{"compound": "α-Al2O3", "space_group": "R-3c", "system": "Ca on Al's site next to Hf on Al's site, charge -1, spin 1/2, about C3 symmetry, nucleus: Al with 6 O at 1.85 to 1.98 Å, 5.12 Å from the atom with the most spin, mean of 3 alike", "method": "DD-PBE0 on HSE06 geometries", "remark": "the isotropic part lacks core polarization", "a_iso(²⁷Al) [MHz]": 1.41, "²⁷Al anisotropic hyperfine constant b (A∥ = a + 2b) [MHz]": 0.20}
{"compound": "wurtzite AlN", "system": "Sb_N, charge +2, spin 1, about Cs symmetry, nucleus: Al with 4 N at 1.84 to 1.95 Å and 1 Al at 2.58 Å, 4.68 Å from the atom with the most spin, mean of 2 alike", "method": "DD-PBE0 on HSE06 geometries", "remark": "the isotropic part lacks core polarization", "a_iso(²⁷Al) [MHz]": 5.76, "²⁷Al anisotropic hyperfine constant b (A∥ = a + 2b) [MHz]": 1.28}